[TASK] PtGaAl4 (I41/amd), (110) surface plane, thickness t = 8.4 Å (remark: doubtful): density of states within about 0.2 eV of the Fermi energy = 0.342 states/eV per atom
[r2SCAN meta-GGA] BaPdTe, thin (110)-oriented layer, ~11 Å thick, indexed on the ordered crystal's axes, outermost Ba replaced by Sr: EA = 3.00 eV
[r2SCAN meta-GGA] Zr5MoRh4 (P4/mmm), (110) surface plane, thickness t = 9.3 Å (remark: doubtful): density of states within about 0.2 eV of the Fermi energy = 0.719 states/eV per atom
[DFT (PBEsol)] In2AsSb (P4/nmm): density of states within about 0.4 eV of the Fermi energy = 0.396 states/eV per atom
[N12-SX] Tl2HgSiSe4 (I-42m), neutral V_Si, simulation box of 32 atoms: calculated largest energy gap near the Fermi level = 1.281 eV, calculated electronic gap between occupied and empty levels = 1.281 eV
[PET-OMat-S (machine-learned potential)] wurtzite-stannite Ag2ZnGeS4, Sb_Zn, 1 in every 4 substituted: ΔE_sub = 2.13 eV
[r2SCAN meta-GGA] Al5As2P2Sb (Imm2): compression modulus = 76 GPa
[r2SCAN meta-GGA] rhombohedral BaBiO3 (R-3), Cd substituting for Bi (site 2 of 2), 1 in 6: lattice parameter a = 6.119 Å, lattice parameter c = 14.91 Å, ⟨d_NN⟩ (dopant site, 6-fold coordination) = 2.266 Å, ΔV_atom/V_atom = -2.788 %
[MS-B86bl] TiPdZn2 (F-43m), neutral Pd_Zn (next to 4 Pd and 4 Zn), simulation box of 32 atoms: density of states within about 0.4 eV of the Fermi energy = 0.537 states/eV per atom
[PBEsol+DMFT] VNbO4 (Pbcn), (010) surface, 5.7 Å film: maximum dynamically screened moment of a d shell in the paramagnetic state = 1.897 μB, max. instantaneous d moment = 2.122 μB
[BEEF-vdW] LiCaSb (Pnma): calculated largest energy gap near the Fermi level = 0.705 eV, calculated electronic gap between occupied and empty levels = 0.705 eV
[HISS] Pt3Pd2Zn4 (P-3m1), (11-20) surface, 8.5 Å film: density of states within about 0.2 eV of the Fermi energy = 0.229 states/eV per atom
[PET-OMat-S (machine-learned potential)] Zr8CuNiGa2 (P422): V/N = 19.5 Å^3/atom
[HSE06 hybrid DFT] Mg3Y3PdCuGa (P3), neutral N_i, 27-atom supercell, elemental reference states (remark: doubtful: it includes the strain energy of another functional's geometry): defect formation energy = -1.77 eV
[RS-DDH] rhombohedral perovskite BiAlO3, Rh_Bi, 1 in every 8 substituted: calculated largest energy gap near the Fermi level = 3.486 eV, calculated electronic gap between occupied and empty levels = 3.486 eV
[DFT-LDA] Ca4GaSb (P4/mmm), neutral Ga_Sb, simulation box of 24 atoms: density of states within about 0.4 eV of the Fermi energy = 0.667 states/eV per atom
[HSE03] K3InBr4 (I4/mmm), (100) surface plane, thickness t = 9.8 Å: calculated electronic band gap = 3.28 eV
[DFT (PBEsol)] YCoIr4 (Cmmm): calculated density = 15.80 g/cm³, avg. NN distance r_NN = 2.569 Å, lattice parameter a = 5.287 Å, length of lattice vector b = 8.664 Å, lattice parameter c = 4.207 Å, mean nearest-neighbour (NN) distance of cobalt for a coordination number of 6 = 2.490 Å
[WC] Sc6Cu5Zn (Cmmm), (010) surface plane, thickness t = 20.5 Å: work function Φ = 2.86 eV
[DFT (PBEsol)] TlCdSb (Pnma), neutral Cd_i, simulation box of 24 atoms: displacement d_max of the most displaced host atom = 0.850 Å
[r2SCAN meta-GGA] NbNi (P4/mmm), (110) surface plane, thickness t = 13.4 Å: avg. NN distance r_NN = 2.643 Å, extent of the slab's atomic coordinates along the surface normal = 11.57 Å, minimum interatomic distance = 2.567 Å
[r²SCAN+SOC] Rb2NbCl6 (Fm-3m): density of states within about 0.4 eV of the Fermi energy = 0.784 states/eV per atom
[r²SCAN+D3(BJ)] InSb3S6 (P21/m), nanosheet, 2 ML (remark: doubtful: the cells may differ in a second way, such as a distortion that only some of them made, so their differences needn't come from the stated change): VBM depth below vacuum = 5.49 eV
[PBEsol+DMFT] Al6C3N2 (R-3m), Mo_Al (next to 3 C), 1 in every 18 substituted: maximum dynamically screened moment of a d shell in the paramagnetic state = 1.149 μB, max. instantaneous d moment = 1.950 μB
[HSE12+SOC] OsTe2, thin (010)-oriented layer, thickness ≈ 13 Å, Se substituted for the outermost Te: calculated electronic band gap = 0.87 eV
[r2SCAN meta-GGA] MgPbSnS3 (P3m1), Al_Sn, 1 in every 4 substituted: calculated largest energy gap near the Fermi level = 0.716 eV, calculated electronic gap between occupied and empty levels = 0.000 eV
[DFT (PBEsol)] BaLaPd2Ga2, (11-20) film, about 9 Å thick: density of states within about 0.2 eV of the Fermi energy = 0.741 states/eV per atom
[DFT (PBEsol)] Co2FeAl (I4/mmm): V/N = 11.1 Å^3/atom
[MACE-MPA-0 (machine-learned potential)] BaSr2FeSn2O9 (P-3m1): compression modulus = 124 GPa
[MS-B86bl] ZrNb2N (P4/nmm): density of states within about 0.2 eV of the Fermi energy = 0.699 states/eV per atom
[r²SCAN+rVV10] Fe3PtPd3Ni5 (Pm): density of states within about 0.4 eV of the Fermi energy = 0.634 states/eV per atom, spin polarization ratio near the Fermi energy = -55.05 %, largest single-site spin moment (m_max) = 3.425 μB
[r2SCAN meta-GGA] Sc2S3 (Fddd), Na substituting for Sc (site 1 of 2), substituted fraction x = 1/16 (remark: doubtful: the moment doesn't fit the electron count, so bands are partly filled on this k-mesh): cell spin magnetic moment = 1.168 μB, largest single-site spin moment (m_max) = 0.208 μB